AcPdIn in Pnma
functional: r2SCAN
volume: 25.9 Å³ per atom

CsLiZn12Al2 in Cm
functional: r²SCAN+rVV10
volume: 17.5 Å³ per atom

Pa3ZrN4 in Cmmm
functional: r2SCAN
bulk modulus: 237 GPa

Na6SbP in I41/amd
functional: r²SCAN+rVV10
energy of formation: -0.49 eV per atom

Sc7Ti22TaW3N33 in Cm
functional: r2SCAN
theoretical band gap: 0.00 eV

CsHf2Ta5Bi in P4/nmm
functional: r²SCAN+rVV10
net moment: 0.00 μB per atom

Zn26SnTe27 in P3m1
functional: the study of doping limits (r²SCAN+rVV10, against HSE06's band edges)
n-type doping limit below the conduction-band bottom: 1.49 eV

Hf9N8Te8 in R-3m, (10-14) facet
functional: r2SCAN
remark: perhaps lowered by a distortion
surface energy: 0.47 J/m²